Computed values

formula & symmetry & system & functional & remark & result \\
\hline
clean (100) surface of silicon with p(2×2) ordering of buckled dimers & - & reacted PCl3 (split into P (on Si) and 3 × Cl (on Si)), coverage 0.85 per nm² & r2SCAN on r2SCAN+rVV10 geometries & other products may be lower & change in vacuum level on adsorption (after minus before) 0.40 eV \\
gas-phase dissociation GaCl2(Me-amd) → GaCl(Me-amd) + Cl & - & Me-amd: N,N'-dimethylacetamidinato & PBE0-D3(BJ)//ωB97X-D3(BJ) & not checked against measurements & bond dissociation energy D_0 4.46 eV \\
the reaction 2 RuCp2(g) + 3 SiH4(g) → Ru2Si3(s) + 2 CpH(g) + 5 C2H4(g) & - & - & ωB97M-V with measured sublimation enthalpies and rev-vdW-DF2's formation energy of the solid & this method missed its lab check & ΔH_298K for the reaction -3.36 eV \\
α-cristobalite SiO$_{2}$(101) surface with a coverage of 4.9 F/nm² & - & etch step (*O)3SiF + CHF3(g) → (*O)2SiF2 + *OCHF2 (CHF3 breaking the Si-O back bond), 1.63 nm² cell & r2SCAN+rVV10 & charges from the smooth valence density & q$_{Bader}$(reacting Si) at the TS 3.28 e; q$_{Bader}$(reacting O) at the TS -1.58 e; q$_{Bader}$(reacting C) at the TS 1.66 e; q$_{Bader}$(reacting F) at the TS -0.79 e \\
slab model of the tetragonal HfO$_{2}$ (100) surface (P42/nmc, free-standing, 8 cation layers) & - & indexed on a 3.6 × 3.6 × 5.2 Å cell, with 1 × (O replaced by 2 F) on each face per 37 Å² cell & HSE06 on r2SCAN+rVV10 geometries & not checked against measurements; it may have no barrier to the lower form; only metastable; the k-mesh can miss a band edge & electron affinity from the bulk band edge for the surface with the higher vacuum level 3.84 eV; electron affinity E$_{vac}$ − E$_{C}$ (bulk E$_{C}$, lower of the two faces' vacuum levels) 3.19 eV \\
gaseous ZnEt2(OH2) & - & name: aquadiethylzinc & ωB97M-V//ωB97X-D3(BJ) & the ion is at best metastable & Zn 4s contribution to the orbital occupied by the extra electron in the fragmented anion 30 %; C 2p contribution to the orbital occupied by the extra electron in the fragmented anion 14 %; H 1s contribution to the orbital occupied by the extra electron in the fragmented anion 9 %; C 2s contribution to the orbital occupied by the extra electron in the fragmented anion 7 %; portion of the attached electron's MO in the fragmented anion not spanned by the occupied free-atom shells 37 %; RMS orbital radius r$_{rms}$ of the additional electron in the fragmented negative ion 2.6 angstrom \\
crystalline silicon (Fd-3m) with 2.3×10²⁰ cm⁻³ of bismuth impurities occupying 0.463% of the lattice sites & - & periodic array of neutral dopants, at the undoped r2SCAN lattice, no spin-orbit coupling & r²SCAN & the same calculation in HSE06 missed its lab check & optical mass m$_{opt}$ of the unperturbed host bands filled to the same electron concentration 0.308 m_0; ħω_p (unscreened, undoped host in the RBA, equal electron density) 1.01 eV \\
one F atom replacing one O atom in amorphous In-Ga oxide (In:Ga atomic ratio 2:1) & - & at an O site originally bonded to In at 2.16 Å, In at 2.17 Å, In at 2.25 Å, In at 2.30 Å, Fermi level at the conduction band minimum, against ½F2 and ½O2 & HSE06 (relaxed in HSE06) & a learned potential made the glass; not checked against measurements; one site in one model; may include the glass's own relaxation & formation energy in charge state +1 -1.24 eV \\
gas-phase dissociative electron attachment e⁻ + GeMe2(CF3) → GeMe2⁻ + CF3 & - & - & PBE0-D3(BJ)//ωB97X-D3(BJ) & not checked against measurements & thermochemical onset at 0 K 1.53 eV \\
rutile TiO2 & P42/mnm & Ta on Ti's site, in the growth that favours it most, with chemical potentials relative to the elements of -1.66 eV for Ta and -2.55 eV for Ti & r2SCAN with HSE06 band edges & not checked against measurements & ΔE$_{f}$(q = +1) with the Fermi energy at the VBM -3.14 eV; formation energy for E$_{F}$ in the middle of the band gap -1.46 eV \\
3C-SiC & F-43m & N on C's site next to a vacancy of C, 3C polytype, charge 0, spin 1/2, about Cs symmetry, nucleus: Si with 3 C at 1.87 to 1.92 Å and 1 Si at 2.64 Å, with the most spin, mean of 2 alike & DD-PBE0 on HSE06 geometries & - & Voronoi spin population of the atom 0.216 electrons \\
aqueous Si(OSiH$_{3}$)F$_{2}$-OSiH$_{3}$ + HF reaction (Si–O cleavage, SiO$_{2}$ cluster model) & - & 4 further explicit waters, etchant at 1 mol/L, an alternative to the lowest path found, associative path & r2SCAN-D4/SMD//B3LYP-D4 & this method missed its lab check & Gibbs free energy barrier at 25 °C (largest rise from the reactants or any preceding minimum) 45.6 kJ mol⁻¹ \\
surface reaction AlHCl_ads → AlH_ads + Cl_ads on RhAl(110), Al/Rh termination & - & - & harmonic transition-state theory on rev-vdW-DF2 & this method missed its lab check on barriers; a bond is so stretched that an adsorbate may be little more than its pieces & log10 of the rate constant of the forward reaction in s⁻¹ at 200 °C 3.7; log10 of the rate constant of the forward reaction in s⁻¹ at 300 °C 5.3; log10 of the rate constant of the forward reaction in s⁻¹ at 400 °C 6.3 \\
GaN & P63mc & I1 stacking fault on (0001), under 2% tensile biaxial strain in the plane, repeated every 49 Å & HSE06 on r2SCAN geometries & not checked against measurements & theoretical decrease in band gap 0.026 eV; valence band maximum relative to that of the perfect crystal 0.005 eV; conduction band offset relative to the perfect crystal (positive upward) -0.021 eV; theoretical band gap of the perfect crystal 2.945 eV \\
Si(001)-2×1 with H background coverage around the reaction site and one Sb atom just beneath that site & - & reaction Ge2H6(g) → GeH3* + GeH3* (dissociative adsorption) at the two atoms of one dimer (bare Si and bare Si), 2.36 nm² cell & r2SCAN+rVV10 & - & final-state Ge–Si bond length (shorter of the two bonds formed) 2.37 angstrom; R_Ge–Si (product, longer of two bonds formed) 2.38 angstrom \\
amorphous multicomponent oxide with In, Ga and Zn cations in a mole ratio of 2:2:1 & - & In atom (bonded to 6 O at 2.06 to 2.61 Å), defect-free, quenched sample 6 & HSE06 on r2SCAN geometries & such values missed their lab check, which had only other elements; a learned potential made the glass & C_Q(¹¹⁵In) 310 MHz \\
pristine Cu(111) & - & reaction [C8H17S]* + Ru(EtCp)2 → EtCp* + [C8H17S]Ru(EtCp) (Ru(EtCp)2 = bis(ethylcyclopentadienyl)ruthenium) at a full inhibitor layer of 1-octanethiol (bound by OctSH → C8H17S* + ½ H2; 6.1 per nm²), less one molecule per cell,, 1.48 nm² cell, gas at 10 Pa & transition-state theory on rev-vdW-DF2//r2SCAN+rVV10 & not checked against measurements; a higher saddle may lie on the way; an inhibitor lifts off the surface, over an unknown barrier; from a constrained structure, not a true saddle; includes a rearrangement of the surface; the top may be a constrained point on the way into the layer; with estimated vibrations & common logarithm of the net per-site reaction rate in s⁻¹ at 150 °C, competition from other reactions ignored -35.1; common logarithm of the net per-site reaction rate in s⁻¹ at 250 °C, competition from other reactions ignored -27.5; common logarithm of the net per-site reaction rate in s⁻¹ at 350 °C, competition from other reactions ignored -22.3 \\
Hf$_{0.5}$Zr$_{0.5}$O$_{2}$ (polar orthorhombic, No. 29) doped with Sc and Ta on 12.5% and 12.5% of the cation sites respectively & - & stress-free, one quasi-random Hf12Zr12Sc4Ta4O64 cell & DFT-LDA & not checked against measurements & a-axis lattice parameter 5.175 angstrom; b lattice parameter 4.967 angstrom; lattice parameter c 4.991 angstrom \\
CdTe & No. 216 & Cl_Te at the (111) intrinsic stacking fault, charge +1 & r²SCAN & not checked against measurements & dopant segregation energy at the site closest to the fault plane, taken from the side of the polar fault with the lower dopant energy, negative values meaning segregation is favored -0.008 eV; minimum segregation energy over sites near the planar fault, for the side of the polar fault on which the defect has the lower energy, negative if bound to the fault -0.012 eV \\
amorphous multicomponent oxide with In, Ga and Zn cations in a mole ratio of 4:2:3 & - & O atom (bonded to 1 In, 1 Ga and 1 Zn; 3.34 Å from the defect) at an O vacancy (charge 0; the missing O was bonded to 1 In, 1 Ga and 2 Zn; nearest metals Ga at 1.7 Å, Zn at 1.9 Å, Zn at 2.0 Å, In at 2.9 Å and Ga at 3.2 Å) & LAK on r2SCAN geometries & such values missed their lab check; a learned potential made the glass & electric quadrupole coupling constant C_Q of the O-17 nucleus 5.22 MHz \\
the reaction 2 Al(CH3CH(CH2)CH3)3(g) + Ni(acac)2(g) → Ni(s) + 2 Al(CH3CH(CH2)CH3)2(acac)(g) + 2 CH3C(CH2)CH3(g) + H2(g) & - & acac: acetylacetonate & ωB97M(2) with measured sublimation enthalpies & the same calculation in ωB97M-V missed its lab check & ΔH_298K for the reaction -2.85 eV \\
I adlayer on the Si-terminated CoSi$_{2}$(111) surface & - & 1.12 nm² cell & optB88-vdW//rev-vdW-DF2 & not checked against measurements & mean formation energy per adsorbate at 0.9 per nm², against I2(g) -1.36 eV; mean formation energy per adsorbate at 1.8 per nm², against I2(g) -1.36 eV; mean formation energy per adsorbate at 2.7 per nm², against I2(g) -1.35 eV; mean formation energy per adsorbate at 3.6 per nm², against I2(g) -1.34 eV; mean formation energy per adsorbate at 4.5 per nm², against I2(g) -1.31 eV; mean formation energy per adsorbate at 5.4 per nm², against I2(g) -1.24 eV \\
gas-phase reaction Al(hfac)Cl2 → Al(CF3)Cl2 + CF3C(O)CHCO & - & hfac: hexafluoroacetylacetonate & ωB97M(2)//PBE0-D3(BJ) & not checked against measurements & enthalpy of reaction at 298 K 349.7 kJ mol⁻¹ \\
amorphous multicomponent oxide with In, Ga and Zn cations in a mole ratio of 2:1:1 & - & O atom (bonded to 1 In, 1 Ga and 1 Zn; to 1 In, 2 Ga and 1 Zn without the defect; 2.80 Å from the defect) at interstitial H (charge -1; as H on metal; nearest metals Ga at 1.9 Å, In at 2.0 Å, Zn at 2.5 Å, In at 3.0 Å and In at 3.1 Å) & LAK on r2SCAN geometries & such values missed their lab check; a learned potential made the glass; usually not the lowest form at this charge & electric quadrupole coupling constant C_Q of the O-17 nucleus 3.82 MHz \\